Calculated properties

Task: estimate the HSE06 ΔSCF on r2SCAN+rVV10 geometries result for a C atom (in C2H6N; bonded to 3 H and N; one of 2 alike) of the adsorbed product of the step Ta(NMe2)5 → Ta(NMe2)4* + NMe2* on clean anatase TiO2(101) surface (coverage 0.86 per nm²) (remark: not checked against measurements; the product may have lower forms).
Answer: ΔE_b C 1s relative to C bonded to 3 H and N in PDMAT vapor -0.05 eV